{"compound": "(001)-oriented silicon with a chemisorbed hydrogen adlayer (2×1 reconstruction)", "system": "reaction SnCl2(g) + H* → SnHCl2* (insertion in a surface bond) at a surface Si atom, cell area 2.36 nm²", "method": "HSE06-D3(BJ)//r2SCAN+rVV10 with a ωB97M-V cluster correction", "remark": "not checked against measurements", "energy barrier relative to the adsorbed reactants [eV]": 1.64, "TS energy relative to isolated reactants [eV]": 0.94, "reverse barrier height [eV]": 1.49, "overall energy barrier (largest rise from any state to a subsequent one) [eV]": 1.64}
{"compound": "silanol-terminated alpha-quartz SiO2 (0001) surface, 9.7 OH nm⁻², all geminal", "system": "etch step (*O)SiF3 + CF2(g) → SiF3-CF2-*O (CF2 inserting into the Si-O back bond; once the site has reacted with 1 HF), 1.44 nm² supercell", "method": "HSE06-D3(BJ)//r2SCAN+rVV10", "remark": "r2SCAN+rVV10 missed its lab check on barriers; a higher saddle may lie on the way", "activation barrier relative to the adsorbed state [eV]": 1.47, "transition state energy with respect to the separated reactants [eV]": 1.11, "E_a,rev [eV]": 1.69}